With LAK on r2SCAN geometries, we obtain for an O atom (bonded to 2 In and 2 Zn; 3.54 Å from the defect) at interstitial H (charge -1; as a hydroxyl; nearest metals Zn at 2.3 Å, Zn at 2.5 Å, In at 2.6 Å, In at 2.6 Å and In at 2.8 Å) in amorphous In-Zn mixed oxide with a molar In-to-Zn ratio of 1:2 (remark: such values missed their lab check; a learned potential made the glass; it may ionize in a larger cell; metals trap two of the electrons, and in HSE06 such forms are almost never as stable as charge +1; includes a lasting rearrangement of the glass) an electric quadrupole coupling constant C_Q of the O-17 nucleus of 2.96 MHz.
With LAK on r2SCAN geometries, we obtain for an O atom (bonded to 1 Ga and 2 Zn; 3.34 Å from the defect) (the lower in coupling of 2 such) at an O vacancy (charge 0; the missing O was bonded to 1 Ga and 3 Zn; nearest metals Zn at 1.5 Å, Zn at 1.6 Å, Zn at 1.9 Å, Ga at 1.9 Å and Zn at 3.7 Å) in amorphous Ga-Zn mixed oxide with a molar Ga-to-Zn ratio of 1:1 (remark: such values missed their lab check; a learned potential made the glass) an electric quadrupole coupling constant C_Q of the O-17 nucleus of 4.85 MHz.